Simulation summary

In experiments on Sc2(SeO3)3 (amorphous), the formation enthalpy is -660.91 kcal/mol (298 K, solution calorimetry). When Sc2(SeO3)3 in P63/m is calculated with r²SCAN+rVV10, the formation energy from the elements is -1.97 eV atom⁻¹.
We ran r²SCAN+U on NaAlW2O8 in P2/c and found that its K0 is 108 GPa.
We ran r²SCAN+rVV10 on Ag2HgSnTe3S in Cm and found that its volume per atom is 30.6 Å³/atom.
We ran HSE06 on monoclinic Mo2DyCsO8 in P2/c (remark: 4f levels left out) and found that its computed smallest valence-to-conduction band separation at the same k-point is 5.02 eV and its computed Eg (with SOC) is 5.01 eV.